DFT results

| compound | symmetry | method | remark | relative energy vs. the P3m1 polymorph [meV/atom] |
|---|---|---|---|---|
| NaNbO2 | P6_3/mmc | DFT (PBE) | - | -573.1 |
| Mg3ZnO4 | Pm-3m | PBE+D3 | doubtful: it includes the strain energy of another functional's geometry | -69.14 |
| LiAlO2 | R3m | optB88-vdW | - | -187.3 |
| Zn2SSe | R3m | WC | doubtful: it includes the strain energy of another functional's geometry | -1.73 |
| 6H-SiC | P63mc | DFT (PBE) | doubtful: it includes the strain energy of another functional's geometry | -0.14 |
| LiSbS2 | C2/c | r2SCAN+D3(BJ) | doubtful: it includes the strain energy of another functional's geometry | -141.2 |
| SnGe | P6_3mc | GFN1-xTB (tight binding) | - | -40.62 |
| CdHgSe2 | P-4m2 | DFT (r2SCAN) | doubtful: it includes the strain energy of another functional's geometry | -0.76 |
| CuAu-type InGaAs2 | - | WC | - | -18.20 |
| TiTa | R-3m | DFT (PBE) | doubtful: it includes the strain energy of another functional's geometry | -11.08 |
| TiNb | R-3m | DFT (LDA) | doubtful: it includes the strain energy of another functional's geometry | 21.96 |
| CuAu-ordered InGaSb2 | - | DFT (PBEsol) | - | -15.36 |
| 15R-ZnS | - | DFT (PBE) | doubtful: it includes the strain energy of another functional's geometry | -0.61 |
| Cd2SeTe | R3m | SCAN | - | -2.14 |
| InGaSe2 | P4/ncc | r2SCAN+rVV10 | doubtful: it includes the strain energy of another functional's geometry | 16.93 |
| InScN2 | I-42d | DFT (LDA) | doubtful: it includes the strain energy of another functional's geometry | 26.57 |